Simulation summary

crystal & symmetry & theory & remark & alloy formation enthalpy from the I4/m parent compounds Sr4CaO5 and Ba4CaO5 [meV/atom] \\
\hline
Ba2Sr2CaO5 & Cm & DFT-r2SCAN & doubtful: the cell and its end members may not have kept one structure & 23.58 \\